Rb2H4TeO6 (space group C2/c); r2SCAN+rVV10; average Bader volume per Rb atom: 27.4 Å^3; average Bader volume per H atom: 1.6 Å^3; average Bader volume per Te atom: 8.7 Å^3; average Bader volume per O atom: 17.0 Å^3
Li3Mg2RuO6 (space group C2/m); DFT-r2SCAN; effective mass of electrons at an angle of 3° to the crystallographic a axis: 2.2 m_e; conduction-band effective mass along b: 17 m_e; effective electron mass at 3° to the ab-plane normal: 24 m_e
Sc5Si2Bi2 (space group Cmce); DFT-r2SCAN; first-neighbor distance r(Sc–Si): 2.76 Å; first-neighbor distance r(Sc–Bi): 3.00 Å
Na2Ra2UO2S4 (space group P-1); DFT-r2SCAN; E_hull: 0.0 meV/atom; atomisation energy per atom: 4.82 eV per atom; D_calc: 5.53 g/cm³; spin-orbit-corrected formation energy per atom: -2.291 eV per atom
CaMg4Pd15 (space group P4/mmm); DFT-r2SCAN; average Bader volume per Ca atom: 11.2 Å^3; average Bader volume per Mg atom: 5.4 Å^3; average Bader volume per Pd atom: 18.6 Å^3
La2O2(CO3) (space group Ama2); r2SCAN + spin-orbit coupling; valence-band spin splitting: 9 meV; conduction band spin-splitting energy: 0.00 meV
C13H18N4O2S (space group P-1); r2SCAN+rVV10; N 2p orbital occupancy per atom: 3.4; band center ε_2p − E_VBM of occupied N states: -4.77 eV; S 3p orbital occupancy per atom: 4.4; band center ε_3p − E_VBM of occupied S states: -1.22 eV
B2 KCl (space group Pm-3m); r2SCAN+rVV10; bulk modulus: 25 GPa [lab value: bulk modulus 28.7 GPa (B2, powder, isothermal, high-pressure phase, extrapolated to zero pressure, derivative assumed 4, static compression)]
Mn2FeCuN (space group P4/mmm); DFT-r2SCAN; reflectance dip wavelength: 450 nm; minimum reflectance of the dip: 40 %
La3Pt7Cu2 (space group R-3m); DFT-r2SCAN; optical absorption per unit volume of a small spherical particle in water between 400 and 700 nm: 14 μm²/μm³; optical absorption per unit volume of a small spherical particle in water between 700 and 1350 nm: 4.1 μm²/μm³
SrRhAg (space group Imma); DFT-r2SCAN; bulk modulus: 84 GPa
Y3Mg3PtCu2 (space group P-62m); DFT-r2SCAN; 11 component of the elastic stiffness tensor in Voigt notation: 90.7 GPa; 12 component of the elastic stiffness tensor in Voigt notation: 58.5 GPa; 13 component of the elastic stiffness tensor in Voigt notation: 61.0 GPa; 33 component of the elastic stiffness tensor in Voigt notation: 82.1 GPa; 44 component of the elastic stiffness tensor in Voigt notation: 28.3 GPa
MnTi2GeO6 (space group R3); r2SCAN+U; hole effective mass in the ab plane: 2.7 m_e; c-axis hole effective mass: 1.4 m_e
Hf3TiPd2 (space group P4mm); DFT-r2SCAN; mean atomic volume: 18.4 A^3/atom
Rh3In3Sn (space group R-3m); DFT-r2SCAN; first-neighbor distance r(Rh–In): 2.75 Å; first-neighbor distance r(Rh–Sn): 2.75 Å
Fe2GeSi (space group P4/mmm); DFT-r2SCAN; elastic shear modulus: 85.1 GPa; modulus of elasticity in tension: 228 GPa; ν: 0.34; D_calc: 8.08 g/cm³; bulk modulus −V(∂P/∂V): 236 GPa; universal anisotropy: 1.2